At the HISS level, oxygen interstitial near the interface between orthorhombic Hf$_{0.5}$Zr$_{0.5}$O$_{2}$(100) and amorphous SiO$_{2}$ (0.2 Å into the orthorhombic Hf0.5Zr0.5O2 from interface 1, bonded to 1 Hf + 2 Zr at charge +1, bonded to 1 Hf + 2 Zr at charge -2) (remark: one site in one model; the defect moves or rebonds away from this site; the same calculation in HSE06 missed its lab check) shows a disproportionation energy U_eff for 2 D^q → D^(q+1) + D^(q−1), q = 0 of 0.96 eV and a disproportionation energy U_eff for 2 D^q → D^(q+1) + D^(q−1), q = -1 of -1.60 eV.

At the r2SCAN level, interstitial C near the interface of nitrided SiO2 on the polar faces of 4H-SiC (5.5 Å into the amorphous SiO2 from interface 1, the Si face, (0001), of 4H-SiC against nitrided SiO2, bonded to 1 O + 1 Si at charge +2, bonded to 1 O + 2 Si at charge -1) (remark: one site in one model; includes a wider rearrangement of the stack; the same calculation in HSE06 missed its lab check) shows a disproportionation energy U_eff for 2 D^q → D^(q+1) + D^(q−1), q = +1 of -0.59 eV.

According to HSE06, an In vacancy near the interface of Al2O3 on cation-terminated In0.5Ga0.5As(001) (9.3 Å into the In0.5Ga0.5As from interface 2, the lower cation-terminated (001) face of In0.5Ga0.5As against Al2O3, at a site bonded to 4 As) (remark: one site in one model; this method missed its lab check) has a disproportionation energy U_eff for 2 D^q → D^(q+1) + D^(q−1), q = -2 of 0.28 eV.